When a C atom (bonded to 3 H and C; one of 2 alike) of intact adsorbed acetone on fluorinated (-111) surface of monoclinic HfO2 with 18.3 F atoms per nm² (coverage 0.76 per nm²) is calculated with r2SCAN ΔSCF on r2SCAN+rVV10 geometries (remark: its lab check passed, but had no case like this; the surface is metastable, as it has a lower form; a bond of the surface opens), the C 1s binding energy (referenced to the vacuum level of the adsorbate-free surface, calibrated to one measured line) is 291.66 eV.

We ran TASK on r2SCAN geometries on cubic BN (F-43m) with Ge on 3.12% of the N sites (2.7×10²¹ cm⁻³) (periodic array of neutral dopants, at the undoped r2SCAN lattice, site symmetry 3m, no spin-orbit coupling) (remark: not checked against measurements; another form is close in energy, and other methods may prefer it) and found that its theoretical E − E_VBM of the second-lowest majority-spin impurity band in the gap, band average is 2.06 eV, its theoretical E_min − E_VBM of the second-lowest majority-spin impurity band in the gap is 1.89 eV, its theoretical top of the second-lowest majority-spin impurity band in the gap above the valence band edge is 2.29 eV, its filled fraction of the second-lowest in-gap impurity band (majority spin) is 100 %, its fraction on the germanium atom of the second-lowest majority-spin impurity band in the gap is 33 % and its share of the second-lowest majority-spin intragap impurity band carried by the host atoms adjacent to the Ge dopant is 26 %.